DFT results

We ran CCSD(T)//ωB97X-D3(BJ) on gas-phase negative ion formation via e⁻ + SiFCl2 → SiCl2⁻ + F (remark: not checked against measurements) and found that its thermochemical threshold energy at 0 K is 3.46 eV.
When SiCl2F2 adsorbed on Si-terminated tetragonal WSi2(112) is calculated with optB88-vdW//rev-vdW-DF2 (remark: the same calculation in rev-vdW-DF2 missed its lab check on binding energies), the harmonic free energy of adsorption at 10 Pa (200 °C) is 0.78 eV, the harmonic free energy of adsorption at 10 Pa (300 °C) is 1.02 eV and the harmonic free energy of adsorption at 10 Pa (400 °C) is 1.25 eV.
When the reaction H2O* + I* → HI* + OH* on Al-terminated Al3Ta(110) is calculated with RPBE//rev-vdW-DF2 (remark: not checked against measurements), the reaction energy (each species adsorbed separately) is 0.61 eV.
We ran rev-vdW-DF2 on an ordered monolayer of the carboxylic acid C13H26O2 (R-COOH → RCOO* + ½ H2, R = dodecyl) on uncoated TiN(100) substrate (molecules packed at 3.2 per nm², 2 to a cell) (remark: this kind of calculation missed its lab check; such tilts were far too large) and found that its mean tilt of the tails from the surface normal is 56 degrees.
We ran r²SCAN on an O atom (bonded to 4 Zn; 2.97 Å from the defect) at an O vacancy (charge +2; the missing O was bonded to 1 In, 1 Ga and 2 Zn; nearest metals Ga at 2.4 Å, In at 2.5 Å, Zn at 2.5 Å, Zn at 2.8 Å and Ga at 3.2 Å) in amorphous InGaZnO4 of low density (5.53 g/cm³) (remark: not checked against measurements; a learned potential made the glass; without the cell's charged background, about 0.2 eV higher per unit of positive charge; with the core hole its sign may differ) and found that its initial-state O 1s binding-energy shift (relative to its element's mean in the defect-free film) is -0.39 eV and its initial-state O 1s binding-energy shift (relative to the same atom without the defect) is 0.36 eV.
We ran PBE0-D3(BJ)/SMD//B3LYP-D4 on water attack on cluster-modeled SiGe (SiH3-GeH3) with Si-Ge bond rupture in aqueous solution (adduct-free direct route in pure H₂O, 3 explicit waters in addition to the reactants) (remark: this method missed its lab check; in ωB97M-V/SMD it lies below a neighboring minimum, so is no barrier from that side) and found that its Gibbs energy of the second transition state relative to the separated reactants (2 H transfers, 25 °C) is 83.4 kJ/mol.
We ran scalar-relativistic CCSD(T) on the He–Ru pair (neutral atoms, isolated) (lowest state found, E(AB) − E(A) − E(B)) (remark: not checked against measurements) and found that its interaction energy (0.35 Å apart) is 554.5 eV, its interaction energy (0.4 Å apart) is 394.2 eV, its interaction energy (0.45 Å apart) is 283.7 eV, its interaction energy (0.5 Å apart) is 207.1 eV, its interaction energy (0.6 Å apart) is 115.1 eV and its interaction energy (0.7 Å apart) is 67.25 eV.
When Mo(C6H6)2 adsorbed on Si(100)-(2×1), with one OH and one H on each dimer, and every OH on the same side of the row (coverage 0.85 per nm², intact) is calculated with r²SCAN+rVV10 (remark: the gap nearly closes, so it's sensitive to the cell and method), the shortest nonbonded distance from adsorbate Mo to surface H is 2.72 Å and the largest change in Mo-C bond length on adsorption is 0.025 Å.
When the gas-phase dissociative ionization e⁻ + Ta(NtBu)Br2 → Ta(NtBu)Br⁺ + Br + 2 e⁻ is calculated with PBE0-D3(BJ)//ωB97X-D3(BJ) (remark: not checked against measurements), the thermochemical threshold energy at 0 K is 11.43 eV.
When an O atom (bonded to 4 In at 2.14 to 2.28 Å) in amorphous In-Ga-O with In:Ga = 3:1 (pristine, quenched model 3) is calculated with r²SCAN (remark: such values missed their lab check; a learned potential made the glass; the sign means little, as η is near 1), the quadrupole coupling C_Q of ¹⁷O is 1.51 MHz and the field-gradient asymmetry η is 0.97.
We ran rev-vdW-DF2//r²SCAN+rVV10 on bis(ethylbenzene)molybdenum adsorbed on a full inhibitor layer of (dimethylamino)trimethylsilane (bound by SiMe3(NMe2) → SiC5H14N* + ½ H2; 2.0 per nm²) on Mo(110) (clean surface) (surface cell area 1.54 nm²) (remark: not checked against measurements; a structure isn't fully relaxed) and found that its molecular adsorption energy (negative if bound) is -0.64 eV.
We ran ωB97M-V//PBE0-D3(BJ) in PySCF on the gas-phase reaction MoCl5(OEt) → MoCl5 + OEt (remark: not checked against measurements; unsure, as CCSD(T) disagrees) and found that its bond dissociation enthalpy at 298 K is 165.2 kJ/mol.
When the Se–Hf pair (neutral atoms, isolated) (lowest state identified, negative values mean the hafnium end is negative) is calculated with scalar-relativistic r²SCAN, the dipole moment (0.8 Å apart) is 2.29 D, the dipole moment (0.9 Å apart) is -0.58 D, the dipole moment (1 Å apart) is -0.19 D, the dipole moment (1.1 Å apart) is -1.84 D, the dipole moment (1.2 Å apart) is -1.95 D and the dipole moment (1.3 Å apart) is -0.68 D.
When atomic B adsorbed on Ru(0001) is calculated with rev-vdW-DF2, the shortest bond from adsorbate B to surface Ru is 2.02 Å.
We ran LAK + Boltzmann transport with a constant mean free path on HgMg2 (Pnma, orthorhombic) (geometry optimized at the r²SCAN level, axis convention b < a < c) (remark: the same calculation in r2SCAN missed its lab check; the mean Hall coefficient's sign depends on the scattering that is assumed) and found that its ordinary weak-field Hall coefficient at 295 K (negative if electron-like) (field along a) is 0.653 ×10⁻¹⁰ m³/C, its ordinary weak-field Hall coefficient at 295 K (negative if electron-like) (field along b) is -2.25 ×10⁻¹⁰ m³/C, its ordinary weak-field Hall coefficient at 295 K (negative if electron-like) (field along c) is 0.510 ×10⁻¹⁰ m³/C and its ordinary weak-field Hall coefficient at 295 K (negative if electron-like) (averaged over directions) is -0.362 ×10⁻¹⁰ m³/C.
When Cu(100) with one top-layer Cu atom replaced by B is calculated with RPBE on rescaled rev-vdW-DF2 geometries (remark: the same calculation in rev-vdW-DF2 missed its lab check on pure metals), the substitution energy (B taken from gaseous BH3 minus 3/2 H2, Cu returned to solid Cu) is 0.41 eV and the segregation energy (from the like site 5.4 Å deep, negative if this site is favored) is -0.65 eV.
When In/Ta co-doped orthorhombic Pbcn HfO2 with 3.12% In and 3.12% Ta on the cation sites (no applied stress, one SQS realization with cell contents Hf30InTaO64) is calculated with r²SCAN (remark: not checked against measurements), the shortest edge of the pseudocubic cell is 4.901 Å, the middle edge of the pseudocubic cell is 5.221 Å and the longest edge of the pseudocubic cell is 5.742 Å.
We ran a collision-limit estimate on CCSD(T)//PBE0-D3(BJ) on the gas-phase reaction TaHF4 → TaHF3 + F (remark: not checked against measurements) and found that its log10 of an upper bound on the high-pressure rate constant in s⁻¹ (200 °C) is -47.3, its log10 of an upper bound on the high-pressure rate constant in s⁻¹ (300 °C) is -35.9 and its log10 of an upper bound on the high-pressure rate constant in s⁻¹ (400 °C) is -28.0.
When a freestanding Hf0.5Zr0.5O2 membrane with (100) faces and 3 cation layers, derived from the antipolar orthorhombic Pbca polymorph (clean slab, Hf and Zr on alternating planes, indexed to a 10.0 × 5.2 × 5.1 Å bulk cell) is calculated with LDA on r²SCAN+rVV10 geometries (remark: not checked against measurements; it may have no barrier to the lower form; only metastable), the surface energy (mean of both faces) is 2.4 J/m2, the energy relative to the bulk monoclinic (P21/c) phase is 1331.5 meV per cation and the magnitude of the difference between its faces' vacuum levels is 0.20 eV.
We ran PBE0-D3(BJ)/SMD//B3LYP-D4 with no outer waters on the formation of [Cu(C7H5O2)(H2O)5]⁺ from [Cu(H2O)6]²⁺ and C7H5O2⁻ with release of H2O in aqueous solution (ligand, in any protonation state: benzoate) (remark: the same calculation in ωB97M-V/SMD missed its lab check; the method's mean absolute error on like measurements is 8.8 log units) and found that its log10 of the binding constant at 25 °C is 10.0.
When an In atom (bonded to 6 O; 3.63 Å from the defect) at an O vacancy holding two H (charge +2; as one H on metal and a hydroxyl; the missing O was bonded to 2 In and 2 Zn; nearest metals Zn at 1.9 Å, In at 2.0 Å, In at 2.3 Å, Zn at 3.0 Å and Zn at 3.5 Å) in amorphous In-Zn-O with In:Zn = 1:2 is calculated with r²SCAN (remark: not checked against measurements; a learned potential made the glass; without the cell's charged background, about 0.2 eV higher per unit of positive charge; with the core hole its sign may differ), the initial-state In 1s binding-energy shift (relative to its element's mean in the defect-free film) is -0.30 eV and the initial-state In 1s binding-energy shift (relative to the same atom without the defect) is 0.03 eV.
We ran ωB97M-V//ωB97X-D3(BJ) on the breakup of the free negative ion ScCl2I⁻ into ScCl2 and I⁻ fragments (remark: not checked against measurements; unsure, as CCSD(T) disagrees) and found that its dissociation energy at 0 K is 2.70 eV.
We ran r²SCAN on r²SCAN+rVV10 geometries on a Si atom (in C4H12N2Si; bonded to 2 N, and to O of the surface) of the adsorbed product of the step O-SiH(NMe2)2* + H → O-Si(NMe2)2* + H2 (earlier: SiH(NMe2)3 binds at O-H and loses NMe2 as HNMe2) on α-cristobalite SiO2(101) with 4.9 single silanols per nm² (coverage 0.61 per nm²) (remark: the product may have lower forms) and found that its Bader charge of Si (ground state) is 2.30 e, its Bader charge of Si (with the core hole, counting its charge) is 2.31 e, its local spin moment of Si (ground state) is 0.25 μB, its local spin moment of Si (with the core hole) is 0.19 μB and its adsorbate's gain of Bader electrons with the core hole (which overstates the charge transfer) is 0.23.
We ran rev-vdW-DF2 on CH3I adsorbed on Si-terminated NbSi2(10-12) (remark: this method missed its lab check on binding energies) and found that its harmonic free energy of adsorption at 10 Pa (200 °C) is 0.44 eV, its harmonic free energy of adsorption at 10 Pa (300 °C) is 0.66 eV and its harmonic free energy of adsorption at 10 Pa (400 °C) is 0.88 eV.
When the reaction SiH4(g) → SiH3* + H* (dissociative adsorption; SiH3 goes to the Ge atom and H to the Si atom) at the two atoms of one dimer (bare Si and bare Ge) on clean, fully strained Si0.75Ge0.25(001)-2×1, lattice-matched in plane to Si (strain −1.0%) (2.36 nm² supercell) is calculated with r²SCAN+rVV10 (remark: one random arrangement of the alloy), the Si-Ge distance at the transition state (a bond that the reaction forms) is 2.78 Å, the H-Si distance at the transition state (a bond that the reaction forms) is 1.56 Å, the Si-H distance at the transition state (a bond that the reaction breaks) is 1.84 Å and the lower bound on the transition state's imaginary frequency is 226 cm-1.
When polar orthorhombic (Pca21) ZrO2 with Sc on 3.12% of the cation sites and F on 1.56% of the anion sites (stress-free, one quasi-random Zr31ScO63F cell) is calculated with r²SCAN+rVV10 (remark: not checked against measurements), the mean optical permittivity is 5.02.
We ran PBE0-D3(BJ)/SMD//B3LYP-D4 on the aqueous cleavage of the Ge-Ge bond of Ge(GeH3)(OH)2-GeH3 (a cluster model of germanium) by HF with HCl (reactants plus 3 explicit H2O, preformed etchant complex conc. 1 M, associative mechanism) (remark: this method missed its lab check) and found that its Gibbs energy of the reactant complex relative to the separated reactants (25 °C) is 3.3 kJ/mol, its Gibbs energy of the first transition state relative to the separated reactants (Ge-F forms and 3 H transfers, 25 °C) is 24.5 kJ/mol, its Gibbs energy of the first intermediate relative to the separated reactants (adduct, 25 °C) is 9.3 kJ/mol, its Gibbs energy of the second transition state relative to the separated reactants (Ge-Ge breaks and 2 H transfers, 25 °C) is 138.4 kJ/mol, its Gibbs energy of the second intermediate relative to the separated reactants (with the bond broken and a new group on the center, 25 °C) is 122.9 kJ/mol and its Gibbs energy of the third transition state relative to the separated reactants (2 H transfers, 25 °C) is 127.2 kJ/mol.
When adsorbed Al(CH3)Br2 on the Al-terminated γ-TiAl(110) surface is calculated with r²SCAN+rVV10//rev-vdW-DF2 (remark: the same calculation in rev-vdW-DF2 missed its lab check; some starts fell apart, so it may be short-lived; the slab's lower magnetic state isn't used), the adsorption energy (negative if bound) is -1.93 eV and the formation energy (against Al(s), HBr(g), CH4(g) and H2(g)) is -3.47 eV.
We ran PBE0-D3(BJ) on the gas-phase reaction Ti(MeCp)(OH)3 → Ti(MeCp)(OH)2 + OH (remark: not checked against measurements) and found that its bond dissociation enthalpy at 298 K is 381.0 kJ/mol and its reaction entropy at 298 K and 1 bar is 155 J/(mol K).
We ran PW6B95-D3(BJ)//ωB97X-D3(BJ) on the gas-phase formation of MoO2(NH2NH)Cl and HCl from MoO2Cl2 and N2H4 by protonolysis (remark: the same calculation in ωB97M-V missed its lab check on transition metals' reaction enthalpies) and found that its reaction enthalpy at 298 K is 14.5 kJ/mol.
We ran r²SCAN with HSE06 band edges on F(P) in zinc-blende boron phosphide (chemical potentials referenced to the elemental phases) (remark: not checked against measurements) and found that its formation energy with Fermi level in mid gap is 1.81 eV and its most stable charge with Fermi level in mid gap is 0.00 e.
We ran r²SCAN+rVV10 on the reaction Al-N + NH3 → Al-NH2 + H-N of one molecule with one Al-N bond in amorphous AlN (at one 2.06 Å bond picked as typical, with the attacked Al bonded to 4 N, and the leaving N to 5 Al at angles of 90°, 96°, 110° and 154° to the bond) (remark: this method missed its lab check on reaction energies; a learned potential made the glass; other bonds change too; the search is unsure in glasses with a metal; the molecule falls apart with no barrier; includes a lasting rearrangement of the glass) and found that its free energy of reaction (each gas at 1 bar, 25 °C) is 3.74 eV, its free energy of reaction (each gas at 1 bar, 400 °C) is 4.46 eV and its free energy of reaction (each gas at 1 bar, 900 °C) is 5.41 eV.